DFT results

Compound & Space group & Theory & Remark & ω$_{max}$(Γ) [1/cm] \\
\hline
Ta2RhAl3 & P63/mmc & HSE & without LO-TO splitting & 534 \\